Q: What does r²SCAN give for C in an interstitial position in Al19Co6 [No. 12]?
A: The C–host binding energy for a single guest atom is -1.85 eV, the V(host + one C atom) − V(host) is 2.2 Å3 and the difference in total cell magnetic moment (with minus without one interstitial C atom) is 0.00 μ_B.

Q: What does r²SCAN give for C in an interstitial position in W7Ta [No. 229]?
A: The C–host binding energy for a single guest atom is -1.39 eV, the V(host + one C atom) − V(host) is 9.2 Å3 and the difference in total cell magnetic moment (with minus without one interstitial C atom) is 0.00 μ_B.

Task: estimate the r²SCAN result for C in an interstitial position in TiSc3N4 [No. 65].
Answer: C–host binding energy for a single guest atom -4.30 eV, V(host + one C atom) − V(host) 11.6 Å3 and difference in total cell magnetic moment (with minus without one interstitial C atom) 0.00 μ_B

Q: What does r²SCAN give for interstitial C in Ti6CO2 [P-31m]?
A: The C–host binding energy for a single guest atom is 1.77 eV, the V(host + one C atom) − V(host) is 3.6 Å3 and the difference in total cell magnetic moment (with minus without one interstitial C atom) is 0.00 μ_B.

Task: estimate the r²SCAN result for C in an interstitial position in InNi4Er [No. 216] (remark: 4f moments left out).
Answer: C–host binding energy for a single guest atom -1.13 eV, V(host + one C atom) − V(host) 14.0 Å3 and difference in total cell magnetic moment (with minus without one interstitial C atom) 0.00 μ_B

Task: estimate the r²SCAN result for C in an interstitial position in Zr4AlN3 [No. 194].
Answer: C–host binding energy for a single guest atom -0.71 eV, V(host + one C atom) − V(host) 4.5 Å3 and difference in total cell magnetic moment (with minus without one interstitial C atom) 0.00 μ_B

Task: estimate the r²SCAN result for C in an interstitial position in TaTe4 (tantalum tetratelluride) [No. 130].
Answer: C–host binding energy for a single guest atom -2.76 eV, V(host + one C atom) − V(host) 8.7 Å3 and difference in total cell magnetic moment (with minus without one interstitial C atom) 0.00 μ_B

Q: What does GGA-PBEsol give for C in an interstitial position in ScO (scandium monoxide) [No. 59]?
A: The C–host binding energy for a single guest atom is -0.31 eV, the V(host + one C atom) − V(host) is 5.9 Å3 and the difference in total cell magnetic moment (with minus without one interstitial C atom) is 0.00 μ_B.

Task: estimate the r²SCAN result for C in an interstitial position in CrB-type yttrium monosilicide [No. 63].
Answer: C–host binding energy for a single guest atom -1.17 eV, V(host + one C atom) − V(host) 6.7 Å3 and difference in total cell magnetic moment (with minus without one interstitial C atom) 0.00 μ_B

Task: estimate the r2SCAN+rVV10 result for C in an interstitial position in ordered Cd0.25Zn0.75Te [No. 215] (remark: with the framework broken).
Answer: C–host binding energy for a single guest atom -4.91 eV

Task: estimate the r2SCAN+rVV10 result for C in an interstitial position in ordered Mg0.2Zn0.8Te [No. 156] (remark: with the framework broken).
Answer: C–host binding energy for a single guest atom -4.64 eV

Q: What does r²SCAN give for C in an interstitial position in Ru3Ta [No. 187]?
A: The C–host binding energy for a single guest atom is 0.11 eV, the V(host + one C atom) − V(host) is 6.7 Å3 and the difference in total cell magnetic moment (with minus without one interstitial C atom) is 0.00 μ_B.

Q: What does r²SCAN give for C in an interstitial position in Zr2HfN [No. 36]?
A: The C–host binding energy for a single guest atom is 1.80 eV, the V(host + one C atom) − V(host) is 3.2 Å3 and the difference in total cell magnetic moment (with minus without one interstitial C atom) is 0.00 μ_B.

Q: What does r²SCAN give for C in an interstitial position in Ir2Y2Si [No. 15]?
A: The C–host binding energy for a single guest atom is -0.94 eV, the V(host + one C atom) − V(host) is 7.2 Å3 and the difference in total cell magnetic moment (with minus without one interstitial C atom) is 0.00 μ_B.

Task: estimate the r²SCAN result for C in an interstitial position in Fe4MnSi3 [No. 38].
Answer: C–host binding energy for a single guest atom -0.19 eV, V(host + one C atom) − V(host) -0.4 Å3 and difference in total cell magnetic moment (with minus without one interstitial C atom) -2.79 μ_B

Q: What does r²SCAN give for C in an interstitial position in ordered Sc0.25Al0.75N [No. 8]?
A: The C–host binding energy for a single guest atom is -4.64 eV, the V(host + one C atom) − V(host) is 13.6 Å3 and the difference in total cell magnetic moment (with minus without one interstitial C atom) is 2 μ_B.

Q: What does r²SCAN give for C in an interstitial position in Zr3MgO [No. 63]?
A: The C–host binding energy for a single guest atom is 0.90 eV, the V(host + one C atom) − V(host) is 2.8 Å3 and the difference in total cell magnetic moment (with minus without one interstitial C atom) is 0.00 μ_B.

Task: estimate the r²SCAN result for C in an interstitial position in alpha-Zr5Si4.
Answer: C–host binding energy for a single guest atom -0.40 eV, V(host + one C atom) − V(host) 6.8 Å3 and difference in total cell magnetic moment (with minus without one interstitial C atom) 0.00 μ_B

Task: estimate the r²SCAN result for C in an interstitial position in orthorhombic TiGd2O5 (remark: with one O atom pushed out of its site).
Answer: C–host binding energy for a single guest atom -4.78 eV and V(host + one C atom) − V(host) 8.6 Å3

Q: What does r²SCAN give for C in an interstitial position in Sc5As4Te [No. 71]?
A: The C–host binding energy for a single guest atom is -3.20 eV, the V(host + one C atom) − V(host) is 16.7 Å3 and the difference in total cell magnetic moment (with minus without one interstitial C atom) is 0.00 μ_B.

Task: estimate the r²SCAN result for C in an interstitial position in Cu3Sr6N5 [No. 105] (remark: may include the filling of a band).
Answer: C–host binding energy for a single guest atom -0.81 eV

Q: What does r²SCAN give for C in an interstitial position in Zr4Sr4O11 [No. 6]?
A: The C–host binding energy for a single guest atom is 0.51 eV, the V(host + one C atom) − V(host) is 8.2 Å3 and the difference in total cell magnetic moment (with minus without one interstitial C atom) is 2 μ_B.

Q: What does r²SCAN give for C in an interstitial position in Ru2MgO6 [No. 136] (remark: may include the filling of a band, with the framework broken)?
A: The C–host binding energy for a single guest atom is 0.30 eV.

Q: What does r²SCAN give for interstitial C in Zr8C3N2 [C2/m]?
A: The C–host binding energy for a single guest atom is 2.22 eV, the V(host + one C atom) − V(host) is 0.1 Å3 and the difference in total cell magnetic moment (with minus without one interstitial C atom) is 0.00 μ_B.